Simulation summary

Compound  Space group  Case  Method  Remark  net spin magnetisation per cell [Bohr magnetons]  Maximum local spin moment [Bohr magnetons]
germanium(IV) nitride (Ge<sub>3</sub>N<sub>4</sub>)  I-43d, #220  C incorporated on the N sublattice (C<sub>N</sub>), 3.12% C-doped  vdW-DF-C09  -  1  0.634
InGaSe<sub>2</sub>  P3m1, #156  Pb incorporated on the Ga sublattice (Pb<sub>Ga</sub>) (site 2 of 2), site fraction 1/8  PBE+D3(BJ)  doubtful: the moment doesn't fit the electron count, so bands are partly filled on this k-mesh  0.556  0.077
zinc(II) oxide (ZnO)  -  N incorporated on the O sublattice (N<sub>O</sub>), site fraction 1/18  PBEsol  -  0.932  0.264
In3P2As  Cm  neutral In vacancy (next to 2 As and 2 P), 30-atom cell  PBE  doubtful: the moment doesn't fit the electron count, so bands are partly filled on this k-mesh  1.245  0.151
zinc-blende aluminum nitride  -  C incorporated on the N sublattice (C<sub>N</sub>), site fraction 1/16  PBE  -  1  0.315
K<sub>3</sub>TaNb<sub>2</sub>O<sub>9</sub>  Amm2, #38  neutral H in an interstitial position (H<sub>i</sub>), cell size N<sub>atoms</sub> = 30  PBEsol  doubtful  0.118  0.021
trilithium arsenate (Li<sub>3</sub>AsO<sub>4</sub>)  Pmn2<sub>1</sub>, #31  N incorporated on the O sublattice (N<sub>O</sub>) (site 3 of 3), site fraction 1/16  r2SCAN  -  1  0.574
Ge<sub>2</sub>SiN<sub>4</sub>  I-42d, #122  vanadium incorporated on the Si sublattice, site fraction 1/4  PBE  -  0.999  0.898